r2SCAN+rVV10 run on orthorhombic NaTlCaCl4 (Imma) finished: EFG V_zz (Ca) = 1.75 ×10²¹ V/m², Ca quadrupolar asymmetry parameter η_Q = 0.59, Ca NQCC (absolute value) = 1.72 MHz, maximum calcium nuclear quadrupole resonance (NQR) frequency = 0.356 MHz
r2SCAN meta-GGA run on monoclinic Ti2Pd2Zn3 (C2/m) (remark: metallic, and in good metals electrons carry most of the heat) finished: B/G ratio = 2.38, v_l = 5.01 km s⁻¹, transverse elastic wave velocity v_t = 2.60 km s⁻¹, mean acoustic wave velocity = 2.91 km s⁻¹, Θ_D = 350 K, theoretical minimum κ_L = 0.93 W m⁻¹ K⁻¹